Calculated properties

1. zinc blende SiGe, phosphorus–antimony complex (P_Ge–Sb_Si), an ordered alloy, charge 0, atom: Sb with 3 Ge at 2.61 to 2.62 Å and 1 P at 3.24 Å, part of the defect: r²SCAN Bader charge of Sb (ground state) 0.04 e
2. TiN (titanium nitride) (Fm-3m), antimony diffusion by exchange with a vacancy, on N's site, paired with a vacancy of N: r²SCAN Bader charge of Sb (in the lowest state) -0.99 e, magnetic moment of Sb (in the lowest state) 0 μB, relaxation volume (in the lowest state) 22.6 Å³, shortest Sb-Ti distance (in the lowest state) 2.37 Å, shortest Sb-N distance (in the lowest state) 2.94 Å
3. BP (F-43m), Sb_B at the (111) CTB, a rotation twin, charge 0: r2SCAN (VASP) Bader charge of Sb (on the site nearest the fault plane) 0.7 e, shortest Sb-P distance (on the site nearest the fault plane) 2.387 Å, displacement of Sb off its site (on the site nearest the fault plane) 0.07 Å, Bader charge of Sb (far from the fault) 0.7 e, shortest Sb-P distance (far from the fault) 2.395 Å, displacement of Sb off its site (far from the fault) 0.01 Å
4. Ta (Im-3m), antimony diffusion by exchange with a vacancy, on Ta's site, paired with a vacancy of Ta: r²SCAN Bader charge of Sb (at the transition state) -1.08 e, magnetic moment of Sb (at the transition state) 0 μB, relaxation volume (at the transition state) -4.7 Å³, shortest Sb-Ta distance (at the transition state) 2.88 Å
5. NiSi (nickel silicide) (Pnma), one extra Sb atom, having taken the site of one Si, which it pushed off: r²SCAN Bader charge of Sb 0.38 e, magnetic moment of Sb 0 μB, relaxation volume 29.8 Å³, shortest Sb-Ni distance 2.41 Å, shortest Sb-Si distance 2.79 Å